Simulation summary

According to LDA, Zr replacing Al (Zr_{Al}) (site 1 of 2) in D022 vanadium trialuminide (1 of 27 replaced) (remark: doubtful: it includes the strain energy of another functional's geometry) has a substitutional energy of 0.62 eV.